First-principles data

crystal; system; theory; remark; quadrupole coupling C_Q of ¹⁷O [MHz]
amorphous multicomponent oxide with In, Ga and Zn cations in a mole ratio of 3:1:1; "O atom (bonded to 3 In; 3.58 Å from the defect) at an O vacancy holding two H (charge +2; as one H on metal and a hydroxyl; the missing O was bonded to 3 In and 1 Zn; nearest metals In at 2.1 Å, In at 2.2 Å, Zn at 2.7 Å, In at 2.7 Å and Zn at 2.9 Å)"; LAK on r2SCAN geometries; "such values missed their lab check; a learned potential made the glass"; 2.14